Computed values

formula & symmetry & functional & result & experiment \\
\hline
NaHg & Pm$\bar{3}$m & DFT-r2SCAN & ratio of the second-greatest to the greatest of the three principal plasma energies 1 & - \\
SrAg4Cd2 & I4/mmm & r2SCAN, Reuss's bound at 300 K & Reuss bulk modulus at 300 K by r2SCAN 59.7 GPa & - \\
TlPbSCl & P-1 & DFT-r2SCAN & electronic permittivity 7.28 & - \\
silver hexachloroplatinate(IV) & P$\bar{3}$1m & r2SCAN+D4 & magnetic moment 0.00 μB/atom & - \\
KSbH$_2$ & C2 & DD-r2SCANH with spin-orbit coupling & excess of the least direct gap over the band gap by DD-r2SCANH 0.36 eV & - \\
Bi2O3 & P-421c & r2SCAN, of the electrons alone, at long wavelengths & refractive index 2.390; birefringence 0.028 & Bi2O3 (monoclinic, P21/c): refractive index 2.45 (at 589 nm, only one index listed) \\
CsSnAs$_3$O$_6$ & R3 & DFT-r2SCAN & formation energy -1.40 eV/atom & - \\
LaAcAl2O6 & P4/mmm & DFT-r2SCAN & density 7.65 g/cm³; energy above competing phases 3 meV/atom; cohesive energy 6.77 eV/atom & - \\
scandium monotelluride & P4/nmm & r2SCAN+rVV10 & density 5.71 g/cm³; energy above competing phases 59 meV/atom; cohesive energy 4.66 eV/atom; states at Fermi level 0.61 per eV per atom & ScTe (hexagonal, P63/mmc): density 5.65 g/cm³ (298 K) \\
NaPd$_2$S$_3$ & P6$_3$mc & r2SCAN, of the electrons alone, at long wavelengths & birefringence 1.264; refractive index 3.244 & - \\
potassium pentafluorodistannate(II) & P3 & DFT-r2SCAN & density 4.17 g/cm³; energy above competing phases 7 meV/atom; cohesive energy 4.07 eV/atom & - \\
SrCd2SbP & P21/m & r2SCAN+rVV10 & formation energy -0.67 eV/atom & - \\
barium metaniobate & P$\bar{3}$1m & DFT-r2SCAN & formation energy -3.10 eV/atom & - \\
Sr$_2$HgMoO$_6$ & P2$_1$/c & DFT-r2SCAN & calculated least direct gap 1.94 eV & - \\
ilmenite-type TiSnO$_3$ & - & r2SCAN+rVV10 & density-of-states mass of the electrons 8.98 mₑ; electron mass in the lightest direction 1.72 mₑ; electron mass in the heaviest direction 1.95 mₑ; electrons' distance to the next band at their edge 0.37 eV; density-of-states mass of the holes 0.46 mₑ; hole mass in the lightest direction 0.39 mₑ & - \\
CsYZr$_2$O$_6$ & Cm & DFT-r2SCAN & volume 20.4 Å³/atom & - \\